r²SCAN gives the (N_P + V_P) complex in zinc-blende indium(III) phosphide (q = +3) (remark: such values missed their lab check, which had only other elements; one k-point can split like atoms by about 0.3 eV) an initial-state In 3d binding-energy shift from the perfect crystal (one atom 5.0 Å from the defect's centre) of 1.24 eV, an initial-state P 2p binding-energy shift from the perfect crystal (mean over 4 atoms 5.4 Å from the defect's centre) of 0.51 eV and an initial-state P 2p binding-energy shift from the perfect crystal (one atom 6.2 Å from the defect's centre) of 0.46 eV.